amorphous InGaZnO4 (cooled at 3 K/ps), O atom (bonded to 2 In, 1 Ga and 1 Zn; 2.88 Å from the defect) at an O vacancy (charge 0; the missing O was bonded to 2 In and 1 Ga; nearest metals Ga at 1.6 Å, In at 1.8 Å, In at 2.4 Å, Ga at 3.3 Å and Zn at 3.4 Å) by r2SCAN (remark: not checked against measurements; a learned potential made the glass; with the core hole its sign may differ) => initial-state contribution to the O 1s binding energy shift from the average over O atoms in the defect-free film 0.18 eV, O 1s binding energy shift in the initial-state approximation, relative to the same atom without the defect 0.00 eV